| crystal | case | theory | remark | result |
|---|---|---|---|---|
| amorphous In-Ga-Zn oxide (In:Ga:Zn = 2:1:1) | In atom (neighbours O at 2.00, 2.03, 2.09 and 2.12 Å; nearest metal In at 3.16 Å; 2.61 Å from the defect) at an O vacancy (charge +2; the missing O was bonded to 3 In and 1 Zn; nearest metals In at 2.4 Å, Zn at 2.5 Å, In at 2.6 Å, In at 2.6 Å and In at 3.4 Å) | r2SCAN ΔSCF | not checked against measurements; a learned potential made the glass; without the cell's charged background, about 0.2 eV higher per unit of positive charge | core-electron binding energy shift ΔCEBE of In 3d from the In mean in the defect-free film 0.75 eV |
| gas-phase dissociative ionization e⁻ + SiF3(NMe2) → SiF2(NMe2) + F⁺ + 2 e⁻ | - | PBE0-D3(BJ)//ωB97X-D3(BJ) | not checked against measurements | reaction threshold energy from thermochemistry at 0 K 24.13 eV |